Formula & Symmetry & Case & Theory & Remark & Result \\
\hline
Si in place of Cu at a Σ5 symmetric tilt grain boundary in FCC Cu (boundary plane (310), tilt axis [001]) & - & one Si atom per 0.20 nm² of GB area, tension normal to the GB at 0 K, lateral lattice parameters fixed, 40-site bicrystal, minimum width 3.6 Å, GB spacing 12 Å & PBEsol & not checked against measurements; usually a few % past an instability & ideal tensile strength (maximum normal stress) 18.4 GPa \\
cubic gallium antimonide & No. 216 & [111] tensile test under a steady hydrostatic tensile preload of 2 GPa, otherwise free to deform, stress and strain zeroed after preloading & PBEsol & not checked against measurements & tensile σ$_{ideal}$ (first true-stress peak) 7.48 GPa; engineering strain corresponding to the ideal tensile strength 15 % \\
tetragonal niobium trialuminide & No. 139 & D0₂₂-type, tensile strain along [111] with all other stress components relaxed & PBEsol & the same calculation in r2SCAN missed its lab check; in r2SCAN an instability sets in before the peak & tensile σ$_{ideal}$ (first true-stress peak) 22.5 GPa \\
cubic silicon carbide & No. 216 & uniaxial tension along [100] superimposed on a constant hydrostatic pressure of 4 GPa, other stress components relaxed, stress and strain relative to the hydrostatic state & PBEsol & not checked against measurements & tensile σ$_{ideal}$ (first true-stress peak) 97.9 GPa; engineering strain corresponding to the ideal tensile strength 32.5 % \\
cubic trinickel silicide & No. 221 & L1_2 phase, under uniaxial tensile stress along [100] & RPBE & the same calculation in r2SCAN missed its lab check; in r2SCAN an instability sets in before the peak & tensile σ$_{ideal}$ (first true-stress peak) 35.7 GPa \\
tetragonal diplatinum silicide & No. 139 & under [001] uniaxial tensile stress & RPBE & the same calculation in r2SCAN missed its lab check; in r2SCAN an instability sets in before the peak & tensile σ$_{ideal}$ (first true-stress peak) 30.1 GPa \\
hexagonal tungsten carbide & No. 187 & structure type WC, tensile axis ∥ [2$\bar{1}$$\bar{1}$3], other σ$_{ij}$ = 0 & RPBE & the same calculation in r2SCAN missed its lab check; in r2SCAN an instability sets in before the peak & tensile σ$_{ideal}$ (first true-stress peak) 54.8 GPa \\
CaO & Fm-3m & in tension along [111], other stresses relaxed & RPBE & the same calculation in r2SCAN missed its lab check; in r2SCAN an instability sets in before the peak & tensile σ$_{ideal}$ (first true-stress peak) 44.7 GPa \\